Within rev-vdW-DF2, Cl on Se's site in free-standing monolayer WSe2 (2H) under 2% biaxial compression is found to have a favoured charge state q for E_F in the middle of the gap of 1 e. Within dielectric-dependent range-separated hybrid r²SCAN, Co on Mo's site beside a vacancy of Te in free-standing monolayer 2H-MoTe2 is found to have a favoured charge state q for E_F in the middle of the gap of 0.00 e, a stable charge state, max. of 1 e and a lowest accessible stable charge state q of -2 e.